Crystal  Symmetry  Method  Remark  Result
Cr2CoRh  Pmmm  r²SCAN  With all its spins parallel, the crystal lies 51 meV per spin above this order in r2SCAN, which is far less than in the model. So its spins don't follow the model, and none of these values can be relied on  Curie Weiss temperature -1490 K
VFeAl  I4mm  r²SCAN  -  Curie Weiss temperature -511 K
CuCoO3  R-3  r²SCAN  -  Curie Weiss temperature 27 K; fastest magnon speed 25 km/s; slowest magnon speed 8.5 km/s
Cr2CAs  R-3m  r²SCAN  -  Curie Weiss temperature 539 K
Ba7Ru4O15Cl2  R-3m  r²SCAN  -  Curie Weiss temperature 68 K
Ra2VS4  P21/m  r²SCAN  -  Curie Weiss temperature 0.56 K
Eu5Si3  I4/mcm  r2SCAN+U  -  Curie Weiss temperature 61 K
Nb2CrMn3  R-3m  r²SCAN  -  Curie Weiss temperature -1180 K
SrEuI4  P2/m  r2SCAN+U  -  Curie Weiss temperature 0.93 K
La2Mn2Ge2N  C2/m  r²SCAN  With all its spins parallel, the crystal lies 152 meV per spin above this order in r2SCAN, which is far more than in the model. So its spins don't follow the model, and none of these values can be relied on  Curie Weiss temperature 791 K